Computed values

AgMgSr [P4/nmm, tetragonal], cell parameters taken from SrMgZn
functional: r2SCAN
mean distance to the nearest neighbour: 3.041 Å
mean distance from the Ag site to its 4 nearest neighbours: 2.856 Å

Ca4Cl3FAt4 [I-42m]
functional: HSE06+D3
remark: doubtful: the cell and its end members may not have kept one structure
energy of mixing from CaFAt and CaClAt in the P4/nmm structure: 43.20 meV/atom

CsBeBrCl2 [Cc], -1.2% uniaxial strain along [100]
functional: PBEsol
static dielectric constant: 5.4

Ag3NbTa [Cmcm, orthorhombic]
functional: PET-OMAD-S (machine-learned potential)
bulk modulus: 146 GPa